Computed values

* CsAc3F10 [Fm-3m]: r2SCAN first moment of the normalized cesium partial phonon density of states 50 cm-1, first moment of the normalized actinium partial phonon density of states 110 cm-1, first moment of the normalized fluorine partial phonon density of states 223 cm-1
* BiIn2S4 [Imma]: r2SCAN+rVV10 N(E_F) with SOC 0.30 per eV per atom
* Ba4Nb2O9 [P63/m], holes: HSE06 + SOC (remark: The holes are so heavy that they may hop rather than move in bands, which the calculation assumes) Seebeck coefficient at 300 K and a carrier concentration of 1e+18 cm⁻³ 744 uV/K, Seebeck coefficient at 300 K and a carrier concentration of 1e+19 cm⁻³ 546 uV/K, Seebeck coefficient at 300 K and a carrier concentration of 1e+20 cm⁻³ 348 uV/K, Seebeck coefficient at 300 K and a carrier concentration of 1e+21 cm⁻³ 153 uV/K
* Na2Ho2B2TeO10 [P21/c]: r2SCAN low-frequency dielectric constant 9.5
* InGaTeSe [P3m1]: HSE06 ε_∞ 8.37, refractive index 2.89, birefringence Δn 0.081, sub-gap reflectivity R 0.236, α_e 20.3 Å³ per formula unit
* HgGeSe [C2/m]: HSE06 + SOC S_undoped(300 K) -17 uV/K, S_undoped(600 K) -29 uV/K, S_undoped(900 K) -37 uV/K
* Na2PdP2O7 [C2/c], temperature: 300 K: r2SCAN a-axis lattice thermal conductivity 2.1 W/(m K), κ_L along b 1.5 W/(m K), κ_L along c 2.3 W/(m K)
* K3Eu(PO4)2 [P21/m]: r2SCAN maximum phonon wavenumber 1120 cm-1, frequency of the uppermost LO branch as q → 0 1120 cm-1, DOS-weighted average phonon frequency ω_av 398 cm-1, Debye temperature from the mean phonon frequency 764 K, widest phononic band gap 327 cm-1, zero-point vibrational energy 74.0 meV atom⁻¹
* YAl2N3 [Cmc21], electrons: HSE06 + SOC Seebeck coefficient at 600 K and a carrier concentration of 1e+18 cm⁻³ -528 uV/K, Seebeck coefficient at 600 K and a carrier concentration of 1e+19 cm⁻³ -332 uV/K, Seebeck coefficient at 600 K and a carrier concentration of 1e+20 cm⁻³ -152 uV/K, Seebeck coefficient at 600 K and a carrier concentration of 1e+21 cm⁻³ -48 uV/K
* SrGeSe2 [Pmc21]: r2SCAN + SOC (remark: The undoped crystal's own electrons and holes change the coefficient by 10 μV/K or more up to 10¹⁸ per cm³ at 900 K, and the second set's often at heavier doping and lower temperature too. Those values hang on the gap, and on giving electrons and holes the same relaxation time. r2SCAN usually makes a gap too narrow. HSE06 gives these bands a gap of 1.07 eV) σ/τ at zero doping and T = 600 K 0.00091 ×10¹⁸ per Ω m s, σ/τ at zero doping and T = 900 K 0.032 ×10¹⁸ per Ω m s
* NiU2O6 [P321]: r2SCAN+U root-mean-square displacement of Ni along one axis at 0 K 0.040 angstrom, root-mean-square displacement of U along one axis at 0 K 0.026 angstrom, root-mean-square displacement of O along one axis at 0 K 0.059 angstrom
* MnSiO3 [Pbcn]: r2SCAN+U root-mean-square displacement of Mn along one axis at 0 K 0.046 angstrom, root-mean-square displacement of Si along one axis at 0 K 0.042 angstrom, root-mean-square displacement of O along one axis at 0 K 0.059 angstrom
* NbOF3 [Cmcm], temperature: 300 K: r2SCAN+rVV10 median v_g (heat carriers, lowest-κ direction) 1.6 km s⁻¹, median lifetime of heat-carrying phonons along the direction of lowest thermal conductivity 3.2 ps
* RbPt2S3 [R-3m], temperature: 300 K: r2SCAN median mean free path of heat-carrying phonons 17 nm, v_median of heat-carrying phonons 1.7 km s⁻¹, median heat-carrier lifetime 10 ps
* MgGa2Te4 [I-4]: r2SCAN+rVV10 and r2SCAN band center of the strongest IR absorption 244 cm-1, integrated molar absorption coefficient of the strongest IR band 459 km/mol, IR intensity summed over all modes 1358 km/mol, ω_LO,max 272 cm-1
* Ba4Cr2WMoO12 [R-3m]: r2SCAN+U enthalpy of formation -2.75 eV atom⁻¹